* CaSb10O10S6 (space group C2/c): DFT-HSE06 ΔE_f -1.06 eV/atom
* Gd4Ni3Bi8 (space group P-4m2): DFT-r2SCAN ΔE_f -0.54 eV/atom
* CuSiO3 (space group Pmma): DFT-r2SCAN ΔE_f -2.06 eV/atom
* LaRhGe (space group I41md), treated as non-magnetic: DFT-r2SCAN ΔE_f -0.96 eV/atom
* KAgIn (space group P21/m): DFT-r2SCAN ΔE_f -0.13 eV/atom
* Dy2Zr2O7 (space group Fd-3m): DFT-r2SCAN ΔE_f -3.80 eV/atom
* CoAl24B7N32 (space group P1): PBE0 ΔE_f -1.22 eV/atom
* In3BiTe (space group P3m1): r2SCAN+rVV10 ΔE_f -0.11 eV/atom
* PbSe3 (space group P21/m), treated as non-magnetic: rev-vdW-DF2 ΔE_f -0.18 eV/atom
* La36NbW5O72 (space group P-1): DFT-PBEsol ΔE_f -3.30 eV/atom
* Rb2BaNb2O7 (space group C2/m): DFT-r2SCAN ΔE_f -2.85 eV/atom
* CaMg3Si4O12 (space group C2): r2SCAN+rVV10 ΔE_f -3.17 eV/atom
* (XeF2)(IF5) (space group I4/m): r2SCAN+rVV10 ΔE_f -1.43 eV/atom
* Ce2Ni4Ga3 (space group C2/m): DFT-r2SCAN ΔE_f -0.36 eV/atom
* Li2CoAlO4 (space group C2/m): r2SCAN+rVV10 ΔE_f -2.41 eV/atom
* Al16Ti7OsO40 (space group Fmm2): DFT-r2SCAN ΔE_f -3.16 eV/atom